Computed values

formula  symmetry  system  method  remark  result
Ti2AlC  P6_3/mmc, #194  magnesium substituting for titanium  PBEsol on r2SCAN geometries  not checked against measurements  dissolution energy of Mg with elemental bulk Mg and Ti as reference states 2.62 eV
OsAl  Pm-3m, #221  phosphorus trapped by the osmium vacancy  r2SCAN+rVV10 on rescaled r2SCAN geometries  not checked against measurements  log10 of the vacancy concentration per host atom required to trap 50% of the P at 100 °C -69.4; log10 of the vacancy concentration per host atom required to trap 50% of the P at 400 °C -39.1; log10 of the vacancy concentration per host atom required to trap 50% of the P at 800 °C -25.1
hydroxylated monoclinic HfO2(-111) surface (2.3 terminal OH/nm², 2.3 bridging OH/nm²)  -  surface Hf atom (bonded to 6 O, and to O of the adsorbate; 1.7 Å below the adsorbate-free surface's top heavy atom) beside the adsorbed product of the step O-H* + O-Hf(OtBu)3* → (O)2Hf(OtBu)2* + tBuOH (earlier: Hf(OtBu)4 binds at O-H and loses OtBu as tBuOH), 0.76 nm⁻² coverage  r2SCAN ΔSCF on r2SCAN+rVV10 geometries  its lab check passed, but had no case like this; the product may have lower forms; less sure for a transition metal in a compound  hafnium 4f7/2 core-electron binding energy shift (ΔCEBE) from the same level in the substrate 0.26 eV; Hf 4f7/2 CLS in the initial-state approximation, relative to the substrate peak 0.26 eV; relaxation contribution to the Hf 4f7/2 chemical shift with respect to the substrate peak 0.00 eV
H3PO4-mediated Sn–O bond scission in the SnO2 model cluster Sn(OH)2F-OSn(OH)3 in water  -  3 additional explicit water molecules, 1 M etchant, pathway in which the metal first binds the incoming group  PBE0-D3(BJ)/SMD//B3LYP-D4  this method missed its lab check; includes the metal's uptake of water; the metal may hold too few waters; forms with a further bridge, which can be much lower, were left out  ΔG(separated reactants → reactant complex) at 25 °C -87.2 kJ/mol; Gibbs free energy of the first transition state (Sn-O bond formation and H transfer) relative to the separated reactants at 25 °C -74.8 kJ/mol; ΔG of the intermediate vs. separated reactants (bond intact, new ligand other than H2O on the metal, 25 °C) -119.0 kJ/mol; Gibbs energy ΔG of the post-reactive complex relative to the reactants at infinite separation (25 °C) -92.2 kJ/mol